ordered Mo<sub>0.5</sub>W<sub>0.5</sub>N in P-6m2, at a pressure of 10 GPa by PBEsol -> density of states within about 0.4 eV of the Fermi level 0.521 states/eV per atom
GaCo<sub>3</sub>Mn<sub>2</sub> in P-3m1 by SOGGA -> density of states within about 0.4 eV of the Fermi level 0.711 states/eV per atom, spin polarisation near the Fermi level 71.21 %, largest spin moment on one atom 2.639 μB
ZnIrFe<sub>2</sub> in Cmmm, parallel spins by r2SCAN (remark: doubtful: it relaxed to a cell whose proportions differ from the given one's by over 8%) -> density of states within about 0.4 eV of the Fermi level 0.565 states/eV per atom, spin polarisation near the Fermi level -30.04 %, largest spin moment on one atom 3.079 μB
CaCu2O3 in Pmmn, +3% uniaxial strain along [100], other dimensions held by r2SCAN -> density of states within about 0.4 eV of the Fermi level 0.290 states/eV per atom, energy relative to the unstrained cell 7.215 meV/atom, uniaxial stress, positive in tension 6.056 GPa